Computed values

KAu2SbS4 (I222) was studied in r2SCAN+rVV10, where its EFG tensor eigenvalue V_zz for Au equals -47.4 ×10²¹ V/m² and its η of the EFG at Au equals 0.15.
MoMn2GaN (P4/mmm) was studied in r2SCAN with spin–orbit coupling, where its Mn orbital moment for magnetization along the c axis equals 0.021 Bohr magnetons and its μ_orb of Mn (spins ∥ [110]) equals 0.027 Bohr magnetons.
Electrons in AgBSe2 (I-42d) was studied in HSE06 with spin–orbit coupling, where its thermopower at 600 K for a doping level of 1e+18 cm⁻³ equals -475 μV K⁻¹, its thermopower at 600 K for a doping level of 1e+19 cm⁻³ equals -282 μV K⁻¹ and its thermopower at 600 K for a doping level of 1e+20 cm⁻³ equals -123 μV K⁻¹.
Within r2SCAN, BaPtGe2Si (I4mm) is found to have an EFG tensor eigenvalue V_zz for Pt of -10.6 ×10²¹ V/m² and a η of the EFG at Pt of 0.00.
Within r2SCAN+rVV10 with HSE06 band edges, Ni (001) on LaInO3 (010) is found to have a barrier height Φ_Bn of 2.11 eV.
ErBi2O4I (P4/mmm) was studied in r2SCAN (remark: 4f levels left out), where its calculated band gap with SOC equals 1.36 eV and its calculated smallest same-k valence-to-conduction gap with SOC equals 1.59 eV.
Ba3CaOs2O9 (P-3m1) was studied in r2SCAN with spin–orbit coupling, where its Os orbital moment for magnetization along the c axis equals -0.079 Bohr magnetons and its μ_orb of Os (spins ∥ a) equals -0.069 Bohr magnetons.
Pd2AuZn6 (P-62m) was studied in r2SCAN, where its EFG tensor eigenvalue V_zz for Au equals -3.03 ×10²¹ V/m² and its η of the EFG at Au equals 0.00.
FeCo2AuN (P4/mmm) was studied in r2SCAN, where its EFG tensor eigenvalue V_zz for Au equals 2.14 ×10²¹ V/m², its η of the EFG at Au equals 0.00, its magnitude of C_Q(Au) equals 28.3 MHz and its highest Au NQR frequency equals 14.2 MHz.
Experimentally, TlInTe2 (I4/mcm) has a band gap of 0.86 eV (indirect). tetragonal thallium indium telluride was studied in vdW-DF-cx, where its calculated band-gap energy equals 0.20 eV.
Within r2SCAN, Co2NiInN (P4/mmm) is found to have a stiffness matrix element C44 of 24.1 GPa.
Zr6CrIn2 (P-62m) was studied in r2SCAN, where its paramagnetic Curie temperature θ_p equals -526 K.